Computed values

formula; system; functional; remark; E_(N−1) + E1 − EN (adsorbed clusters and isolated adatom) [eV]
3-atom Cu cluster on the bare, p(2×2)-reconstructed Si(100) surface with buckled dimers; lowest-energy isomer identified, without surface reaction; GGA-PBEsol; "the same calculation in r2SCAN+rVV10 missed its lab check; may include a change of the surface itself; an atom lies within the surface"; 0.47